Computed values

1. cubic FeSeS(001) surface (P2₁3), 11.0-Å-thick slab: TASK ionization energy 4.86 eV
2. hexagonal U₂Co₃Si (P6₃/mmc): optPBE-vdW computed band gap 0.00 eV